Simulation summary

Compound & Symmetry & Theory & Electron mass (in the ab plane) [m_e] & Electron mass (along c) [m_e] \\
\hline
NaLi₂AsSe₄ & I4̄2m & r2SCAN+rVV10 & 0.55 & 0.46 \\